Relaxed structures from a DFT study of Y on Al's site in InAl3P4 (P-43m)

They can include metastable forms and reference structures, such as a clean host or a free molecule. Learned potentials proposed many of the starting structures, and made any amorphous part.

A periodic cell (Al17In6P24Y), relaxed in r2SCAN with forces of up to 0.15 eV/Å left:
48
Lattice="-5.5794 -5.5794 5.5794 -5.5794 5.5794 5.5794 -5.5794 0 -11.1589" pbc="T T T"
P -9.74 -1.506 -6.995
P -7.21 1.303 -6.914
Al -8.312 -2.808 -5.605
In -5.566 -0.037 -5.559
Al -8.432 2.77 -5.55
P -9.544 -4.265 -4.235
P -7.026 -1.473 -4.102
P -9.728 1.444 -4.089
Y -11.168 -2.758 -2.779
Al -5.577 -2.791 -2.766
Al -2.791 -0.017 -2.791
Al -8.292 0.059 -2.783
Al -11.161 2.795 -2.789
P -7.027 -4.138 -1.453
P -12.596 1.447 -1.49
P -6.98 1.506 -1.457
P -9.692 4.119 -1.466
P -4.127 -1.453 -1.447
P -9.502 -1.315 -1.319
Al -8.296 -2.79 0.048
In -11.153 0.036 0.021
In -5.591 -0.006 0
Al -8.361 2.796 -0.009
P -9.676 -4.139 1.44
P -12.582 -1.502 1.416
P -7.032 4.127 1.445
P -1.468 -1.46 1.466
P -7.016 -1.438 1.503
P -4.133 1.442 1.454
P -9.699 1.489 1.467
Al -11.124 -2.792 2.748
Al -5.617 -2.793 2.829
Al -13.879 -0.061 2.781
Al -2.865 -0.066 2.798
Al -8.369 0.026 2.79
Al -5.583 2.791 2.766
P -7.066 -4.139 4.137
P -9.723 -1.438 4.073
P -7.04 1.49 4.111
P -4.133 4.108 4.104
Al -8.445 -2.791 5.529
In -11.147 -0.006 5.577
In -5.588 0.033 5.556
Al -8.377 2.795 5.587
In -5.597 5.545 5.559
P -7.237 -1.317 6.894
P -9.758 1.505 7.037
Al -8.446 0.057 8.361

A periodic cell (Al17In6P24Y, charge +2), relaxed in r2SCAN with forces of up to 0.23 eV/Å left:
48
Lattice="-5.5794 -5.5794 5.5794 -5.5794 5.5794 5.5794 -5.5794 0 -11.1589" pbc="T T T"
P -7.059 -1.481 -9.628
P -7.366 1.151 -6.745
In -5.456 -0.019 -5.633
Al -8.373 -2.719 -5.442
Al -8.548 2.692 -5.427
P -6.86 -1.467 -4.162
P -9.822 1.365 -4
P -9.662 -3.511 -3.472
Al -8.195 0.017 -2.907
Al -2.785 -0.015 -2.849
Al -11.201 2.767 -2.701
Y -11.901 -2.319 -2.267
P -9.309 -1.728 -1.715
P -15.24 -1.473 -1.461
P -4.066 -1.47 -1.499
P -6.969 1.458 -1.515
P -9.638 4.118 -1.526
P -12.678 1.414 -1.396
In -5.544 -0.025 -0.066
Al -8.288 2.8 -0.073
Al -8.165 -2.898 0.02
In -11.078 -0.007 -0.011
P -9.66 -4.102 1.396
P -12.658 -1.449 1.373
P -6.995 -1.425 1.43
P -9.604 1.431 1.372
P -4.138 1.421 1.443
P -7.002 4.13 1.416
Al -11.16 -2.774 2.697
Al -5.594 2.776 2.746
Al -5.633 -2.787 2.783
Al -2.919 -0.088 2.818
Al -8.319 -0.004 2.765
Al -13.909 0.115 2.848
Al -11.068 2.746 2.765
P -9.701 -1.483 4.001
P -7.073 -4.118 4.106
P -12.431 1.392 4.137
P -7.019 1.477 4.097
P -4.18 -1.568 4.165
In -5.789 5.4 5.431
Al -8.484 -2.815 5.507
In -5.584 -0.004 5.525
In -11.043 -0.089 5.566
Al -8.355 2.782 5.559
P -7.353 -1.234 6.771
P -9.783 1.538 6.994
Al -8.499 0.133 8.3

A periodic cell (Al17In6P24Y, charge +4), relaxed in r2SCAN with forces of up to 0.21 eV/Å left:
48
Lattice="-5.5794 -5.5794 5.5794 -5.5794 5.5794 5.5794 -5.5794 0 -11.1589" pbc="T T T"
P -7.457 1.014 -6.625
Al -8.514 -2.486 -5.473
In -5.485 -0.047 -5.542
Al -8.652 2.55 -5.27
P -12.385 -1.447 -4.264
P -6.934 -1.489 -4.075
P -12.593 4.091 -4.09
P -9.92 1.306 -3.881
P -10.438 -2.586 -3.553
Al -2.732 -0.076 -2.853
Al -8.189 0.069 -2.825
Al -11.283 2.758 -2.646
P -9.572 -1.481 -1.678
Y -12.269 -2.196 -1.614
P -15.141 -1.541 -1.46
P -4.066 -1.487 -1.51
P -6.917 1.499 -1.488
P -9.697 4.052 -1.45
P -12.793 1.493 -1.274
Al -8.303 -2.903 -0.117
In -5.497 -0.018 -0.072
In -11.056 0.179 0.003
Al -8.252 2.776 -0.014
P -12.487 -1.614 1.307
P -6.991 -1.507 1.299
P -9.592 -4.165 1.392
P -9.555 1.432 1.441
P -4.049 1.439 1.395
P -6.933 4.131 1.4
Al -5.593 -2.871 2.658
Al -8.238 -0.073 2.72
Al -2.865 -0.072 2.743
Al -5.509 2.763 2.685
Al -10.979 -2.857 2.76
Al -11.061 2.725 2.757
Al -13.605 -0.418 2.982
P -4.226 -1.516 4.004
P -12.556 1.365 3.996
P -6.997 1.505 4.011
P -6.976 -4.174 4.059
P -9.554 -1.49 4.074
In -5.507 0.12 5.382
In -5.715 5.346 5.386
Al -8.277 -2.864 5.536
In -11.06 -0.077 5.485
Al -8.314 2.783 5.507
P -9.657 1.429 6.922
Al -8.369 0.116 8.333

A periodic cell (Al17In6P24Y, charge -2), relaxed in r2SCAN:
48
Lattice="-5.5794 -5.5794 5.5794 -5.5794 5.5794 5.5794 -5.5794 0 -11.1589" pbc="T T T"
P -7.048 -1.449 -9.688
P -9.736 -1.52 -6.992
P -7.251 1.272 -6.867
Al -8.3 -2.808 -5.59
In -5.541 -0.04 -5.572
Al -8.449 2.777 -5.553
In -11.158 -5.556 -5.548
P -9.51 -4.238 -4.2
P -7.007 -1.463 -4.108
P -9.733 1.443 -4.081
Y -11.266 -2.774 -2.791
Al -8.292 0.036 -2.785
Al -2.787 -0.01 -2.793
Al -11.173 2.785 -2.794
P -4.117 -1.455 -1.452
P -12.593 1.446 -1.48
P -6.988 1.498 -1.461
P -9.683 4.119 -1.49
P -7.007 -4.14 -1.443
P -9.485 -1.363 -1.354
Al -8.277 -2.78 0.049
In -11.139 -0.032 -0.027
In -5.589 -0.008 -0.006
Al -8.361 2.807 -0.016
P -9.67 -4.128 1.442
P -12.587 -1.515 1.408
P -9.709 1.474 1.439
P -7.037 4.13 1.446
P -7.012 -1.424 1.509
P -4.136 1.446 1.454
Al -11.133 -2.784 2.755
Al -5.619 -2.794 2.829
Al -13.849 -0.065 2.781
Al -2.866 -0.057 2.801
Al -8.379 0.034 2.78
Al -11.147 2.79 2.806
Al -5.586 2.787 2.777
P -7.061 -4.138 4.142
P -9.726 -1.441 4.067
P -7.047 1.481 4.114
P -4.146 4.131 4.114
Al -8.438 -2.801 5.533
In -11.135 -0.013 5.58
In -5.58 0.031 5.563
Al -8.367 2.788 5.597
P -7.28 -1.271 6.865
P -9.765 1.518 7.038
Al -8.446 0.082 8.367

A periodic cell (Al17In6P24Y, charge -1, atomic moments summing to 0.2 μB), relaxed in r2SCAN with forces of up to 0.10 eV/Å left:
48
Lattice="-5.5794 -5.5794 5.5794 -5.5794 5.5794 5.5794 -5.5794 0 -11.1589" pbc="T T T"
P -9.738 -1.515 -6.996
P -7.233 1.286 -6.893
Al -8.306 -2.807 -5.599
In -5.559 -0.034 -5.569
Al -8.438 2.773 -5.554
P -9.519 -4.269 -4.239
P -7.018 -1.464 -4.106
P -9.731 1.445 -4.089
Y -11.189 -2.769 -2.782
Al -5.575 -2.79 -2.771
Al -2.79 -0.009 -2.79
Al -8.295 0.054 -2.784
Al -11.164 2.79 -2.79
P -4.124 -1.453 -1.451
P -12.593 1.445 -1.485
P -6.985 1.503 -1.457
P -9.687 4.12 -1.476
P -7.02 -4.138 -1.449
P -9.483 -1.321 -1.32
In -11.144 0.011 0.004
In -5.591 -0.007 -0.004
Al -8.361 2.801 -0.011
Al -8.289 -2.788 0.05
P -9.678 -4.134 1.442
P -12.583 -1.508 1.411
P -7.036 4.13 1.45
P -1.471 -1.454 1.47
P -7.013 -1.43 1.506
P -4.139 1.442 1.452
P -9.702 1.484 1.458
Al -11.13 -2.789 2.754
Al -5.616 -2.793 2.825
Al -13.867 -0.062 2.779
Al -2.87 -0.063 2.8
Al -8.371 0.031 2.788
Al -5.586 2.788 2.772
P -7.063 -4.136 4.141
P -9.726 -1.436 4.071
P -7.04 1.483 4.117
P -4.139 4.117 4.106
Al -8.447 -2.793 5.53
In -11.146 -0.009 5.579
In -5.586 0.021 5.564
Al -8.375 2.796 5.59
In -5.589 5.561 5.577
P -7.261 -1.298 6.881
P -9.76 1.508 7.034
Al -8.446 0.065 8.362

A periodic cell (Al17In6P24Y, charge +1, atomic moments summing to 0.6 μB), relaxed in r2SCAN with forces of up to 0.11 eV/Å left:
48
Lattice="-5.5794 -5.5794 5.5794 -5.5794 5.5794 5.5794 -5.5794 0 -11.1589" pbc="T T T"
P -9.716 -1.51 -7
P -7.136 1.346 -6.965
Al -8.276 -2.807 -5.609
In -5.543 -0.023 -5.585
Al -8.384 2.765 -5.566
P -9.483 -4.321 -4.27
P -7.002 -1.463 -4.122
P -9.693 1.446 -4.098
P -12.615 4.11 -4.106
Y -11.179 -2.713 -2.995
Al -8.291 0.026 -2.78
Al -2.786 -0.022 -2.784
Al -11.135 2.792 -2.795
Al -5.545 2.751 -2.829
P -7.02 -4.141 -1.458
P -4.121 -1.462 -1.45
P -12.567 1.434 -1.491
P -6.987 1.478 -1.452
P -9.673 4.106 -1.467
P -9.538 -1.374 -1.365
Al -8.31 -2.806 0.034
In -11.132 -0.004 0.007
In -5.59 -0.026 -0.002
Al -8.354 2.782 -0.008
P -9.664 -4.152 1.444
P -12.558 -1.515 1.422
P -7.026 -1.445 1.489
P -4.135 1.426 1.464
P -9.696 1.47 1.452
P -7.034 4.114 1.459
Al -5.626 -2.781 2.828
Al -13.85 -0.087 2.793
Al -2.83 -0.054 2.808
Al -8.372 0.011 2.776
Al -11.143 2.778 2.799
Al -5.577 2.786 2.765
P -7.053 -4.142 4.149
P -9.741 -1.431 4.068
P -7.062 1.488 4.111
P -4.122 4.098 4.109
Al -8.48 -2.826 5.512
In -5.533 0.062 5.531
In -11.158 -0.012 5.582
Al -8.382 2.801 5.603
In -5.595 5.528 5.564
P -7.355 -1.179 6.775
P -9.78 1.513 7.031
Al -8.48 0.1 8.398

A periodic cell (Al17In6P24Y, charge +3, atomic moments summing to 0.6 μB), relaxed in r2SCAN with forces of up to 0.26 eV/Å left:
48
Lattice="-5.5794 -5.5794 5.5794 -5.5794 5.5794 5.5794 -5.5794 0 -11.1589" pbc="T T T"
P -7.362 1.081 -6.617
In -5.409 -0.066 -5.542
Al -8.385 -2.714 -5.432
Al -8.529 2.727 -5.372
P -6.892 -1.487 -4.116
P -12.594 4.104 -4.065
P -9.811 1.373 -3.978
P -9.713 -3.536 -3.501
Al -8.241 -0.028 -2.858
Al -2.75 -0.014 -2.842
Al -11.195 2.779 -2.681
Y -12.098 -2.464 -2.441
P -9.473 -1.809 -1.783
P -15.189 -1.484 -1.467
P -4.044 -1.471 -1.51
P -6.975 1.423 -1.494
P -9.636 4.107 -1.493
P -12.681 1.444 -1.378
In -5.503 -0.027 -0.062
Al -8.281 2.775 -0.057
Al -8.22 -2.879 -0.015
In -11.144 -0.039 -0.017
P -9.643 -4.093 1.432
P -12.663 -1.44 1.432
P -7.002 -1.421 1.393
P -9.624 1.402 1.353
P -6.985 4.126 1.413
P -4.072 1.441 1.455
Al -11.167 -2.8 2.729
Al -5.63 -2.761 2.748
Al -8.317 -0.007 2.74
Al -5.562 2.791 2.732
Al -2.862 -0.088 2.805
Al -11.061 2.727 2.769
Al -13.933 0.112 2.873
P -9.695 -1.469 4.01
P -7.021 -4.106 4.106
P -4.155 -1.546 4.147
P -12.46 1.411 4.135
P -7.011 1.493 4.06
In -5.726 5.428 5.444
Al -8.454 -2.816 5.482
In -5.518 0.061 5.48
Al -8.327 2.795 5.546
In -11.063 -0.066 5.553
P -7.388 -1.079 6.673
P -9.765 1.553 6.977
Al -8.503 0.193 8.346

A periodic cell (Al35In12P48Y), relaxed in r2SCAN:
96
Lattice="5.5794 11.1589 5.5794 5.5794 5.5794 -11.1589 -5.5794 11.1589 -5.5794" pbc="T T T"
Al -0.001 13.949 -13.949
P 4.095 12.623 -12.629
P 1.453 15.294 -12.619
Al 2.784 13.954 -11.164
In -0.009 16.717 -11.129
Al 2.851 19.535 -11.115
P 3.943 9.838 -9.842
P 1.429 12.651 -9.72
P -1.474 15.269 -9.69
P 4.129 15.278 -9.712
P 1.464 18.198 -9.707
P 4.157 20.869 -9.678
Y 5.583 8.352 -8.356
Al -2.775 11.156 -8.383
Al 2.726 11.201 -8.381
Al 5.58 13.942 -8.375
Al 0.001 13.962 -8.386
Al 2.794 16.73 -8.377
Al 5.581 19.52 -8.373
Al 2.79 22.31 -8.364
Al 8.359 22.306 -8.377
P -1.421 12.614 -7.082
P 7.003 20.862 -7.062
P 1.448 9.7 -7.035
P 4.113 12.612 -7.048
P 1.457 15.282 -7.047
P 7.031 15.274 -7.036
P 4.122 18.189 -7.049
P 9.69 18.193 -7.039
P 1.451 20.856 -7.038
P 4.112 23.783 -7.041
P 3.912 6.882 -6.897
P 7.227 9.856 -6.893
In -0.012 5.584 -5.572
In -0.004 11.165 -5.585
In 5.579 11.194 -5.553
Al -2.726 13.94 -5.632
Al 2.783 13.943 -5.587
Al 8.373 13.951 -5.578
In 0.013 16.743 -5.589
In 5.567 16.728 -5.586
Al 2.796 19.523 -5.592
Al 8.31 19.528 -5.623
In 5.576 22.324 -5.589
Al 2.717 8.354 -5.525
P -3.93 12.467 -4.27
P 1.418 7.018 -4.072
P -1.414 9.665 -4.139
P 4.121 9.694 -4.136
P 1.462 12.607 -4.123
P 7.042 12.632 -4.101
P -1.442 15.285 -4.134
P 4.117 15.269 -4.131
P 9.701 15.289 -4.121
P 1.473 18.19 -4.134
P 7.024 18.183 -4.129
P 4.131 20.855 -4.139
Al 2.783 5.568 -2.782
Al -0.01 8.354 -2.771
Al 5.577 8.365 -2.796
Al -2.724 11.101 -2.8
Al 2.781 11.135 -2.791
Al 0.006 13.944 -2.795
Al 5.551 13.928 -2.784
Al 2.788 16.723 -2.795
Al 8.288 16.669 -2.784
Al -2.717 16.787 -2.786
Al 0.036 19.537 -2.806
Al 5.576 19.522 -2.793
P 4.121 7.033 -1.463
P 1.451 9.688 -1.451
P -1.451 12.612 -1.46
P 4.097 12.601 -1.464
P 1.452 15.278 -1.454
P -1.414 18.244 -1.459
P 4.117 18.187 -1.469
P 1.482 20.853 -1.478
P 1.451 4.115 -1.447
P 6.976 15.238 -1.438
In -0.004 5.613 -0.027
Al 2.799 8.367 0.001
In 0.01 11.158 0
In 5.575 11.162 -0.012
Al 2.784 13.941 0.002
Al 8.355 13.939 0.004
In 0.002 16.745 -0.004
Al 2.796 19.518 -0.004
In 0.002 22.288 -0.037
P 1.468 7.031 1.458
P 4.138 9.699 1.452
P 1.461 12.607 1.462
P 7.029 12.604 1.46
P 4.12 15.273 1.456
P 1.458 18.199 1.456
Al 2.792 11.142 2.786
Al 5.576 13.941 2.791

A periodic cell (Al17In6P24Y, charge +1, net moment 1 μB), relaxed in HSE06 with forces of up to 0.17 eV/Å left:
48
Lattice="-5.5794 -5.5794 5.5794 -5.5794 5.5794 5.5794 -5.5794 0 -11.1589" pbc="T T T"
P -9.71 -1.521 -7.01
P -7.125 1.361 -6.98
Al -8.281 -2.816 -5.602
In -5.554 -0.024 -5.582
In -11.084 0.061 -5.635
Al -8.378 2.758 -5.567
P -9.516 -4.286 -4.24
P -7.004 -1.474 -4.115
P -9.689 1.448 -4.091
P -12.61 4.116 -4.108
Y -11.198 -2.688 -2.975
Al -8.287 0.023 -2.777
Al -2.786 -0.023 -2.788
Al -11.136 2.795 -2.794
P -7.03 -4.142 -1.458
P -4.117 -1.465 -1.451
P -12.56 1.436 -1.489
P -6.982 1.481 -1.454
P -9.68 4.115 -1.465
P -9.546 -1.381 -1.376
Al -8.314 -2.802 0.031
In -11.129 -0.005 0.01
In -5.585 -0.024 -0.005
Al -8.358 2.782 -0.014
P -9.666 -4.153 1.439
P -12.559 -1.515 1.424
P -7.023 -1.445 1.486
P -4.127 1.423 1.465
P -9.696 1.474 1.454
P -7.034 4.103 1.462
Al -11.121 -2.826 2.75
Al -5.626 -2.785 2.823
Al -13.862 -0.079 2.786
Al -2.822 -0.053 2.811
Al -8.377 0.006 2.772
Al -11.145 2.774 2.806
Al -5.573 2.776 2.768
P -7.044 -4.151 4.144
P -9.741 -1.431 4.076
P -7.07 1.479 4.117
P -4.116 4.087 4.105
Al -8.477 -2.84 5.502
In -11.169 -0.011 5.581
Al -8.382 2.805 5.609
In -5.579 5.529 5.563
P -7.362 -1.166 6.752
P -9.775 1.504 7.03
Al -8.477 0.102 8.406

A periodic cell (Al17In6P24Y), relaxed in HSE06:
48
Lattice="-5.5794 -5.5794 5.5794 -5.5794 5.5794 5.5794 -5.5794 0 -11.1589" pbc="T T T"
P -9.739 -1.505 -6.997
P -7.211 1.292 -6.897
Al -8.311 -2.809 -5.606
In -5.565 -0.044 -5.555
Al -8.434 2.769 -5.548
P -9.538 -4.278 -4.252
P -7.027 -1.472 -4.1
P -9.732 1.443 -4.091
Y -11.167 -2.765 -2.782
Al -5.575 -2.791 -2.766
Al -2.791 -0.011 -2.791
Al -8.297 0.059 -2.781
Al -11.163 2.793 -2.789
P -7.027 -4.137 -1.452
P -12.592 1.443 -1.484
P -6.982 1.502 -1.457
P -9.692 4.121 -1.47
P -4.125 -1.452 -1.449
P -9.5 -1.308 -1.306
In -11.146 0.035 0.028
In -5.586 -0.005 -0.003
Al -8.361 2.798 -0.009
Al -8.295 -2.788 0.052
P -9.681 -4.138 1.439
P -12.583 -1.502 1.415
P -7.034 4.13 1.447
P -1.468 -1.454 1.467
P -7.01 -1.434 1.5
P -4.135 1.441 1.453
P -9.695 1.49 1.469
Al -11.128 -2.79 2.752
Al -5.614 -2.793 2.826
Al -13.878 -0.058 2.776
Al -2.865 -0.061 2.802
Al -8.37 0.022 2.789
Al -5.587 2.789 2.766
P -7.062 -4.138 4.139
P -9.727 -1.436 4.078
P -7.045 1.49 4.11
P -4.133 4.107 4.101
Al -8.445 -2.789 5.53
In -5.59 0.035 5.548
In -11.152 -0.006 5.577
Al -8.378 2.798 5.59
In -5.593 5.541 5.553
P -7.238 -1.305 6.882
P -9.758 1.5 7.035
Al -8.443 0.058 8.359

A periodic cell (Al17In6P24Y, charge -1, net moment 1 μB), relaxed in HSE06 with forces of up to 0.15 eV/Å left:
48
Lattice="-5.5794 -5.5794 5.5794 -5.5794 5.5794 5.5794 -5.5794 0 -11.1589" pbc="T T T"
P -9.738 -1.51 -6.997
P -7.221 1.299 -6.904
Al -8.31 -2.807 -5.598
In -5.568 -0.04 -5.564
Al -8.435 2.775 -5.557
P -9.528 -4.252 -4.222
P -7.022 -1.476 -4.096
P -9.73 1.449 -4.089
Y -11.196 -2.77 -2.786
Al -5.571 -2.789 -2.762
Al -8.299 0.05 -2.784
Al -2.791 -0.01 -2.794
Al -11.166 2.792 -2.792
P -7.029 -4.134 -1.452
P -12.59 1.448 -1.483
P -6.986 1.506 -1.46
P -9.693 4.123 -1.473
P -4.119 -1.451 -1.442
P -9.499 -1.338 -1.339
Al -8.294 -2.782 0.049
In -11.146 0.004 -0.001
In -5.591 -0.002 -0.003
Al -8.366 2.799 -0.011
P -9.68 -4.136 1.437
P -12.583 -1.51 1.415
P -7.035 4.131 1.441
P -1.467 -1.451 1.465
P -7.013 -1.431 1.507
P -4.132 1.444 1.452
P -9.71 1.482 1.457
Al -11.127 -2.789 2.754
Al -5.616 -2.794 2.828
Al -13.873 -0.062 2.778
Al -2.862 -0.06 2.8
Al -8.373 0.034 2.787
Al -5.587 2.788 2.765
P -7.061 -4.143 4.14
P -9.724 -1.436 4.074
P -7.035 1.483 4.114
P -4.14 4.112 4.101
Al -8.439 -2.792 5.532
In -11.146 -0.001 5.574
In -5.585 0.022 5.567
Al -8.371 2.789 5.594
In -5.58 5.564 5.578
P -7.248 -1.31 6.894
P -9.759 1.505 7.04
Al -8.438 0.062 8.365

A periodic cell (Al17In6P24Y, charge +2), relaxed in HSE06:
48
Lattice="-5.5794 -5.5794 5.5794 -5.5794 5.5794 5.5794 -5.5794 0 -11.1589" pbc="T T T"
P -7.058 -1.488 -9.628
P -7.359 1.152 -6.753
In -5.447 -0.003 -5.636
Al -8.363 -2.701 -5.429
Al -8.546 2.689 -5.436
P -6.837 -1.454 -4.169
P -9.816 1.361 -4.002
P -9.623 -3.472 -3.442
Al -8.186 0.01 -2.907
Al -2.793 -0.011 -2.851
Al -11.189 2.767 -2.704
Y -11.868 -2.344 -2.311
P -9.284 -1.779 -1.769
P -15.242 -1.479 -1.464
P -4.067 -1.47 -1.491
P -6.968 1.455 -1.508
P -9.638 4.129 -1.532
P -12.685 1.427 -1.396
In -5.545 -0.028 -0.062
Al -8.298 2.801 -0.08
Al -8.158 -2.895 0.015
In -11.144 0.033 0.033
P -9.655 -4.094 1.395
P -12.673 -1.446 1.381
P -6.996 -1.422 1.435
P -9.605 1.429 1.373
P -4.143 1.419 1.443
P -7.011 4.125 1.416
Al -11.165 -2.779 2.695
Al -5.593 2.775 2.741
Al -5.632 -2.781 2.79
Al -2.924 -0.092 2.818
Al -8.329 -0.012 2.771
Al -11.064 2.747 2.771
Al -13.904 0.13 2.858
P -9.711 -1.492 4.005
P -7.075 -4.118 4.106
P -7.022 1.476 4.093
P -4.178 -1.564 4.176
P -12.414 1.381 4.151
In -5.823 5.355 5.388
Al -8.487 -2.817 5.509
In -5.584 0.008 5.523
In -11.04 -0.099 5.582
Al -8.36 2.773 5.565
P -7.358 -1.221 6.763
P -9.788 1.538 7.002
Al -8.504 0.132 8.307

A periodic cell (Al17In6P24Y, charge +4), relaxed in HSE06:
48
Lattice="-5.5794 -5.5794 5.5794 -5.5794 5.5794 5.5794 -5.5794 0 -11.1589" pbc="T T T"
P -7.448 1.015 -6.628
Al -8.507 -2.467 -5.476
In -5.481 -0.055 -5.537
Al -8.649 2.547 -5.268
P -12.369 -1.433 -4.252
P -6.931 -1.49 -4.066
P -12.591 4.087 -4.092
P -9.927 1.3 -3.885
P -10.441 -2.588 -3.548
Al -2.74 -0.069 -2.854
Al -8.192 0.076 -2.826
Al -11.284 2.751 -2.648
P -9.592 -1.462 -1.69
Y -12.264 -2.186 -1.622
P -15.124 -1.549 -1.464
P -4.07 -1.486 -1.506
P -6.916 1.506 -1.49
P -9.699 4.046 -1.453
P -12.793 1.497 -1.264
Al -8.316 -2.89 -0.128
In -5.503 -0.017 -0.072
In -11.059 0.181 0.007
Al -8.257 2.772 -0.015
P -12.479 -1.611 1.293
P -6.995 -1.51 1.297
P -9.592 -4.157 1.387
P -4.05 1.437 1.391
P -6.941 4.125 1.405
P -9.55 1.43 1.451
Al -5.597 -2.874 2.654
Al -8.239 -0.081 2.728
Al -2.863 -0.07 2.74
Al -5.503 2.762 2.683
Al -10.978 -2.85 2.759
Al -11.06 2.719 2.765
Al -13.598 -0.426 2.981
P -4.225 -1.518 3.996
P -12.561 1.363 4.003
P -7 1.508 4.007
P -6.976 -4.176 4.06
P -9.554 -1.494 4.091
In -5.505 0.119 5.377
In -5.72 5.319 5.363
Al -8.263 -2.864 5.548
In -11.068 -0.081 5.493
Al -8.317 2.78 5.509
P -9.659 1.425 6.922
Al -8.364 0.126 8.338

A periodic cell (Al17In6P24Y, charge -2), relaxed in HSE06 with forces of up to 0.13 eV/Å left:
48
Lattice="-5.5794 -5.5794 5.5794 -5.5794 5.5794 5.5794 -5.5794 0 -11.1589" pbc="T T T"
P -7.234 1.281 -6.87
Al -8.309 -2.807 -5.595
In -5.55 -0.054 -5.56
Al -8.448 2.777 -5.557
In -11.149 -5.543 -5.544
P -9.508 -4.222 -4.18
P -7.017 -1.481 -4.097
P -9.73 1.448 -4.077
Y -11.271 -2.779 -2.799
Al -5.56 -2.784 -2.766
Al -8.294 0.031 -2.781
Al -2.791 -0.011 -2.806
Al -11.18 2.785 -2.797
P -7.017 -4.128 -1.452
P -12.587 1.444 -1.473
P -6.99 1.504 -1.461
P -9.692 4.117 -1.487
P -4.106 -1.453 -1.444
P -9.497 -1.385 -1.372
In -11.137 -0.042 -0.028
In -5.591 -0.007 -0.01
Al -8.364 2.811 -0.014
Al -8.279 -2.773 0.051
P -9.677 -4.125 1.436
P -12.587 -1.519 1.411
P -9.719 1.475 1.434
P -7.03 4.127 1.443
P -7.007 -1.422 1.515
P -1.463 -1.443 1.459
P -4.134 1.44 1.451
Al -11.13 -2.78 2.759
Al -5.618 -2.801 2.83
Al -13.853 -0.069 2.784
Al -2.854 -0.051 2.8
Al -8.385 0.037 2.775
Al -5.58 2.783 2.773
P -7.064 -4.148 4.137
P -9.72 -1.44 4.076
P -7.043 1.48 4.107
P -4.152 4.133 4.116
P -4.16 -1.51 4.16
Al -8.429 -2.807 5.538
In -11.144 -0.006 5.572
In -5.577 0.042 5.564
Al -8.363 2.778 5.601
P -7.272 -1.272 6.87
P -9.767 1.509 7.037
Al -8.443 0.083 8.373

A periodic cell (Al17In6P24Y, charge +3, net moment 1 μB), relaxed in HSE06:
48
Lattice="-5.5794 -5.5794 5.5794 -5.5794 5.5794 5.5794 -5.5794 0 -11.1589" pbc="T T T"
P -9.726 -1.552 -7.004
P -7.357 1.085 -6.621
In -5.395 -0.057 -5.542
Al -8.378 -2.708 -5.416
Al -8.52 2.733 -5.372
P -6.874 -1.479 -4.117
P -12.592 4.099 -4.064
P -9.803 1.375 -3.978
P -9.71 -3.532 -3.499
Al -8.246 -0.043 -2.856
Al -2.762 -0.01 -2.841
Al -5.591 2.78 -2.845
Al -11.183 2.782 -2.682
Y -12.079 -2.515 -2.508
P -9.493 -1.828 -1.808
P -15.185 -1.485 -1.463
P -4.049 -1.47 -1.499
P -6.985 1.419 -1.495
P -9.627 4.115 -1.503
P -12.679 1.461 -1.371
In -5.511 -0.023 -0.057
Al -8.288 2.777 -0.06
Al -8.231 -2.871 -0.028
In -11.182 -0.017 0.004
P -9.64 -4.078 1.437
P -12.665 -1.433 1.444
P -7.008 -1.424 1.394
P -9.626 1.398 1.35
P -6.995 4.119 1.424
P -4.073 1.439 1.458
Al -8.321 -0.009 2.743
Al -5.555 2.794 2.734
Al -5.626 -2.759 2.751
Al -2.868 -0.096 2.806
Al -11.055 2.725 2.773
Al -13.929 0.127 2.872
P -9.697 -1.47 4.017
P -7.02 -4.109 4.104
P -12.451 1.408 4.146
P -7.011 1.496 4.058
In -5.743 5.395 5.415
Al -8.458 -2.825 5.477
In -5.503 0.078 5.471
In -11.065 -0.073 5.573
Al -8.332 2.79 5.55
P -7.393 -1.059 6.656
P -9.76 1.548 6.987
Al -8.497 0.194 8.365

A periodic cell (Al17In6P24Y, charge +1, net moment 1 μB), relaxed in DD-RSH-CAM with forces of up to 0.17 eV/Å left:
48
Lattice="-5.5794 -5.5794 5.5794 -5.5794 5.5794 5.5794 -5.5794 0 -11.1589" pbc="T T T"
P -9.707 -1.525 -7.012
P -7.127 1.365 -6.985
Al -8.28 -2.816 -5.602
In -5.555 -0.023 -5.583
In -11.084 0.061 -5.635
Al -8.38 2.758 -5.566
P -9.512 -4.285 -4.238
P -7.006 -1.475 -4.113
P -9.687 1.45 -4.087
P -12.613 4.115 -4.105
Y -11.197 -2.685 -2.978
Al -8.286 0.023 -2.776
Al -2.786 -0.023 -2.788
Al -11.136 2.795 -2.794
P -7.032 -4.141 -1.459
P -4.114 -1.467 -1.454
P -12.563 1.438 -1.491
P -6.984 1.483 -1.456
P -9.678 4.113 -1.468
P -9.543 -1.386 -1.379
Al -8.314 -2.803 0.032
In -11.129 -0.005 0.008
In -5.585 -0.025 -0.005
Al -8.358 2.782 -0.015
P -9.664 -4.152 1.441
P -12.561 -1.518 1.424
P -7.026 -1.447 1.489
P -4.125 1.425 1.467
P -9.695 1.476 1.455
P -7.037 4.101 1.464
Al -11.121 -2.826 2.75
Al -5.627 -2.784 2.824
Al -13.86 -0.081 2.786
Al -2.824 -0.053 2.812
Al -8.378 0.007 2.772
Al -11.145 2.774 2.807
Al -5.572 2.776 2.768
P -7.047 -4.149 4.143
P -9.739 -1.433 4.072
P -7.073 1.483 4.115
P -4.113 4.085 4.102
Al -8.477 -2.838 5.502
In -11.167 -0.012 5.582
Al -8.382 2.805 5.61
In -5.58 5.529 5.563
P -7.365 -1.168 6.756
P -9.775 1.508 7.033
Al -8.478 0.102 8.406
